C1b RhMnSb(110) surface, film 10.6 angstroms in thickness / DFT-PBEsol / net spin moment 1.20 μB/atom
W4NbS5Se5, As incorporated on the Se sublattice (AsSe) (site 1 of 5) in a sheet, 1 of 10 replaced / DFT-HSE06 / calculated widest band gap in the vicinity of the Fermi level 1.659 eV / calculated gap between the highest occupied and lowest unoccupied levels 0.000 eV
HfCo6Zn5 in Cmmm / MACE-MPA-0 (machine-learned potential) / min. optical phonon freq. at Γ (imag. as negative) 50.45 cm-1
hexagonal InZrSc(10-10) surface in P6_3/mmc, film 4.3 angstroms in thickness / DFT-PBEsol / surface energy 1.53 J m⁻²
tetragonal Cu3CoTi4 in I4mm / DFT-PBEsol / DOS within ~0.4 eV of EF 0.933 states/eV per atom
gamma′-Co3Ta, W incorporated on the Ta sublattice (WTa), 25% W substitution / PBEsol+DMFT / largest paramagnetic-state d-shell local moment at long times 0.208 μ_B / largest instantaneous d-shell moment m_inst 1.440 μ_B
rhombohedral WSTe in R3m, atomically thin sheet, 4 ML / rVV10 (remark: doubtful) / IP 3.58 eV
monoclinic Pd3AsSe in C2/m / DFT-r2SCAN / DOS within ~0.2 eV of EF 0.556 states/eV per atom / VRH shear modulus G 22.64 GPa / Young's modulus (Voigt–Reuss–Hill average) 62.85 GPa / Voigt-Reuss-Hill Poisson ratio ν_VRH 0.388 / longitudinal wave velocity of the polycrystalline aggregate 3.756 km/s / S-wave velocity of the polycrystalline material 1.606 km/s
rhombohedral Fe3Ge2(10-11) surface in R-3m, film 4.2 angstroms in thickness / DFT-PBEsol / net spin moment 1.04 μB/atom
Pb5Sn3S4Se4 in Pmm2 / DFT-HSE06 / calculated widest band gap in the vicinity of the Fermi level 0.470 eV / calculated gap between the highest occupied and lowest unoccupied levels 0.470 eV
monoclinic HfGeN2O in Cm, S incorporated on the N sublattice (SN) (next to 2 Ge and 1 Hf), 1 of 14 replaced / DFT-r2SCAN / substitution energy 0.88 eV
tetragonal Zn3Zr2(100) surface in P4/mbm, film 6.5 angstroms in thickness / MACE-MPA-0 (machine-learned potential) / surface energy 1.58 J m⁻²
PbI2 (lead iodide), atomically thin sheet / DFT-HSE06 / electron affinity (EA) 3.72 eV
hexagonal ordered Ba0.5Sr0.5Mg6Zn4 in P-6m2 / DFT-r2SCAN / volumetric mass density 3.654 g/cm^3 / average nearest-neighbor distance ⟨dNN⟩ 2.823 angstrom / lattice parameter a 7.789 angstrom / lattice constant c 8.993 angstrom / avg. distance from Ba to its 18 NNs 3.721 angstrom / avg. distance from Sr to its 18 NNs 3.710 angstrom
orthorhombic Cu2SiSe3 in Cmc2_1 / DFT-r2SCAN / lattice parameter a 11.56 angstrom / cell parameter along the b axis 6.717 angstrom / lattice constant c 6.399 angstrom
L12 Pt3Sn in Pm-3m, Si substituting for Sn, 12.5% Si / DFT-PBEsol / DOS within ~0.4 eV of EF 0.352 states/eV per atom